First-principles data

Task: estimate the rVV10 result for OBr2 (I41/amd, No. 141).
Answer: lowest zone-center optical phonon frequency (negative if imaginary) 44.74 1/cm

Task: estimate the DFT (r2SCAN) result for TiRh5 (Cmmm, No. 65) (at 10 gigapascals).
Answer: lowest zone-center optical phonon frequency (negative if imaginary) 148.0 1/cm